Simulation summary

WCo3Al2 (P4/mmm), +0.75% biaxial strain in the (001) plane; GGA-PBEsol; cell volume per atom: 11.8 A^3/atom
Hf3Te2SeH3I3 (Cm, monoclinic); r2SCAN+D3(BJ) (remark: doubtful); electron effective mass: 0.95 mₑ